Calculated properties

formula	space group	functional	magnetic moment [μB/atom]
KCuO2	Cmcm	r2SCAN+rVV10	0.00
Pt8Al	P-31m	r²SCAN	0.00
RhSn10Ge4SbO32	Fmmm	r²SCAN	0.00
Na2YF5	Cmcm	r²SCAN	0.00
CuIn23Sb8S48	Pm	HSEsol	0.00
Ac4Si3	I-43d	r2SCAN+rVV10	0.00
Sr2Al2O5	Pbam	r²SCAN	0.00
K2Zn(N3)N	P2/m	r2SCAN+rVV10	0.00